Calculated properties

compound; space group; case; theory; remark; result
HfTiN2; I41/amd; -; revTPSS; -; DOS within ~0.4 eV of E_F 0.393 states/eV per atom
(100)-oriented Rb2NbO3F surface; I4mm; 4.0 Å thick film; PBEsol; -; surface energy 0.44 J/m²
yttrium chromate(V); I41/amd; (110)-oriented surface, 7.5 Å thick film; BLYP; -; "DOS within ~0.2 eV of E_F 0.503 states/eV per atom; spin polarisation of the electronic states near the Fermi level 99.10 %; maximum local spin moment 1.598 Bohr magnetons"
CuGaOS; P21/c; -; PBEsol; -; calculated energy gap 0.00 eV
WMo2Al; P42/mmc; -; WC; -; DOS within ~0.4 eV of E_F 0.428 states/eV per atom
KGeH3; P21/m; -; r²SCAN; -; electron band mass 0.61 m_e
NiSe2; -; sheet; MS1; -; ionization energy 5.02 eV
ThNF; R-3m; (10-10) surface, 3.4 Å film; HSE06; -; ionization energy 5.37 eV
Rb2LiCrI6; -; (10-10)-oriented slab, thickness ≈ 14 Å, indices referred to the ordered cell; PBEsol; -; "cell length a 6.874 Å; unit-cell parameter b 7.878 Å; nearest-neighbor distance averaged over all atoms 2.917 Å; thickness excluding van der Waals radii 11.25 Å"
Ba2Ga2O5; C2/m; -; HSE06; -; mean interatomic distance between gallium and its 5 nearest neighbouring atoms 1.954 Å
In4S5Br; -; sheet, far pair; HSE06; -; "calculated widest band gap in the vicinity of the Fermi level 2.059 eV; calculated occupied-unoccupied gap 0.336 eV"
Ti3Fe; Pm-3n; -; HSE06; doubtful: the cell's symmetry or starting geometry may have kept it from a lower structure; ΔH_f 0.44 eV per atom
IrPt2Al3; I4/mmm; neutral Al vacancy (next to 4 Al, 4 Ir and 4 Pt), 24-atom cell; OFR2; doubtful; DOS within ~0.4 eV of E_F 0.228 states/eV per atom
W4S7Te; Pm; P substituting for S (site 7 of 7), 1 in 28; HSE06+D3(BJ); doubtful: it includes the strain energy of another functional's geometry; substitution energy 2.13 eV
ordered ZnIn1.5Al0.5O4; R-3m; neutral vacant Zn site, 28-atom simulation cell; HISS; -; "calculated widest band gap in the vicinity of the Fermi level 2.533 eV; calculated occupied-unoccupied gap 2.533 eV; net magnetic moment of the simulation cell (spin only) 2 Bohr magnetons; maximum local spin moment 0.637 Bohr magnetons"
Ta2VPd9; P4/mmm; neutral vacant Pd site (site 2 of 4), vs. pure elements, 24 atoms/cell; PET-OMat-S (machine-learned potential); not the ground state; ΔE_f 2.30 eV
Rh3NiGa2; P4/mmm; -; HSE06; -; "DOS within ~0.2 eV of E_F 0.277 states/eV per atom; spin polarisation of the electronic states near the Fermi level -54.42 %; maximum local spin moment 1.265 Bohr magnetons"
(10-10)-oriented CrRu2 surface; P63/mmc; 7.1 Å thick film; LDA; -; net magnetic moment μ 0.21 μ_B/atom
Ta4Rh3; P6/mmm; neutral Ta-on-Rh antisite, 28-atom cell, Ta-rich; r²SCAN; -; ΔE_f 0.28 eV
Ir4Rh6NiPt3; P1; -; PET-OMat-S (machine-learned potential); -; "Voigt–Reuss–Hill shear modulus 137.0 GPa; E_VRH 351.2 GPa; highest Gamma-point phonon wavenumber of the calculated cell 224.9 cm-1; formation energy referenced to the C2/m phases of Ir2Rh3Pt2 and Ir2Rh3Ni2 1.606 meV/atom; Poisson's ratio (Hill) 0.281; longitudinal acoustic velocity (polycrystalline average) 5.172 km/s"
TiMo5IrAg; Pmm2; -; LDA; -; DOS within ~0.4 eV of E_F 1.010 states/eV per atom
(0001)-oriented BaPb3 surface; R-3m; 22.6 Å thick film; r²SCAN; -; surface energy 0.37 J/m²
Ba2InReO6; Fm-3m; Pd replacing In, substituted fraction x = 1/4; vdW-DF2; -; "DOS within ~0.4 eV of E_F 0.289 states/eV per atom; spin polarisation of the electronic states near the Fermi level 47.79 %; net magnetic moment of the simulation cell (spin only) 5 Bohr magnetons; maximum local spin moment 1.616 Bohr magnetons"
VCu2; -; (101)-oriented slab, roughly 10 Å in thickness, a {331} face of the cubic parent, outermost copper substituted with gold; LDA; doubtful; E_vac − E_F 5.16 eV
Zn3Tl2Se6; R3; -; PBEsol; -; ΔH_f -0.42 eV per atom
La2AsTe; R-3m; neutral H interstitial, 28-atom simulation cell; optB86b-vdW; -; DOS within ~0.4 eV of E_F 0.404 states/eV per atom
Ti5Ir3; P63/mcm; neutral N interstitial, 32-atom simulation cell; PBEsol; -; DOS within ~0.4 eV of E_F 1.018 states/eV per atom
(110)-oriented sodium peroxide surface; Cmce; 6.4 Å thick film; N12-SX; -; calculated energy gap 3.03 eV
B2 IrAl; Pm-3m; Ti substituting for Al, 1 in 16; MACE-MPA-0 (machine-learned potential); -; substitution energy 0.20 eV
K2AuAgO4; Amm2; -; MACE-MPA-0 (machine-learned potential); -; bulk elastic modulus 28 GPa
ScNi4As2; P42/mnm; -; PBEsol+DMFT; -; "largest lasting magnetic moment of any d shell in the paramagnetic regime 0.087 Bohr magnetons; largest instantaneous d-shell moment m_inst 0.994 Bohr magnetons"
Nb8RuAl3C4; Imm2; neutral Nb vacancy (site 2 of 4), 32-atom cell, from the pure elements; rMS-RPBEl; doubtful: it includes the strain energy of another functional's geometry; ΔE_f 3.81 eV